Simulation summary

[PBE0-D3(BJ)] gas-phase reaction GeMe3(NSi2H6) → GeMe3 + NSi2H6, NSi2H6: disilylamido: Ge-N distance to the leaving ligand in the reactant = 1.872 Å, total Wiberg-Mayer bond order to the leaving ligand = 0.79, relaxed force constant of the bond that breaks = 285 N/m, Bader charge on the leaving ligand in the reactant = -0.61 e, electronic dissociation energy to unrelaxed fragments = 418 kJ/mol
[PBE0-D3(BJ)] gas-phase reaction GeH2(py) → GeH2 + pyridine, py: pyridine: Ge-N distance to the leaving ligand in the reactant = 2.130 Å, total Wiberg-Mayer bond order to the leaving ligand = 0.52, relaxed force constant of the bond that breaks = 102 N/m, Bader charge on the leaving ligand in the reactant = 0.11 e, electronic dissociation energy to unrelaxed fragments = 123 kJ/mol
[PBE0-D3(BJ)] gas-phase reaction GeMe3(NHtBu) → GeMe3 + NHtBu: Ge-N distance to the leaving ligand in the reactant = 1.846 Å, total Wiberg-Mayer bond order to the leaving ligand = 0.87, relaxed force constant of the bond that breaks = 306 N/m, Bader charge on the leaving ligand in the reactant = -0.56 e, electronic dissociation energy to unrelaxed fragments = 346 kJ/mol
[PBE0-D3(BJ)] gas-phase reaction Ge(nacnac)2 → Ge(nacnac) + nacnac, nacnac: N,N'-dimethyl-2,4-pentanediiminato (remark: a ground state's spin is unsure): Ge-N distance to the leaving ligand in the reactant = 1.814 Å, total Wiberg-Mayer bond order to the leaving ligand = 1.63, Bader charge on the leaving ligand in the reactant = -1.12 e, electronic dissociation energy to unrelaxed fragments = 274 kJ/mol
[PBE0-D3(BJ)] gas-phase reaction GeCl2(py) → GeCl2 + pyridine, py: pyridine: Ge-N distance to the leaving ligand in the reactant = 2.157 Å, total Wiberg-Mayer bond order to the leaving ligand = 0.49, relaxed force constant of the bond that breaks = 84 N/m, Bader charge on the leaving ligand in the reactant = 0.14 e, electronic dissociation energy to unrelaxed fragments = 113 kJ/mol
[PBE0-D3(BJ)] gas-phase reaction Ge(NMe2) → Ge + NMe2: Ge-N distance to the leaving ligand in the reactant = 1.818 Å, total Wiberg-Mayer bond order to the leaving ligand = 1.25, relaxed force constant of the bond that breaks = 364 N/m, Bader charge on the leaving ligand in the reactant = -0.49 e, electronic dissociation energy to unrelaxed fragments = 320 kJ/mol
[PBE0-D3(BJ)] gas-phase reaction GeCl4(NCMe) → GeCl4 + MeCN, NCMe: acetonitrile (remark: a ligand is only loosely held): Ge-N distance to the leaving ligand in the reactant = 3.869 Å, total Wiberg-Mayer bond order to the leaving ligand = 0.00, Bader charge on the leaving ligand in the reactant = 0.00 e, electronic dissociation energy to unrelaxed fragments = 14 kJ/mol
[PBE0-D3(BJ)] gas-phase reaction Ge(NH2)2(NMe2)2 → Ge(NH2)2(NMe2) + NMe2: Ge-N distance to the leaving ligand in the reactant = 1.826 Å, total Wiberg-Mayer bond order to the leaving ligand = 0.82, relaxed force constant of the bond that breaks = 323 N/m, Bader charge on the leaving ligand in the reactant = -0.55 e, electronic dissociation energy to unrelaxed fragments = 326 kJ/mol